compound  symmetry  method  longest distance from Ir to its first shell of neighbours [Å]
MnIr3  Cmcm  GGA-PBEsol  2.736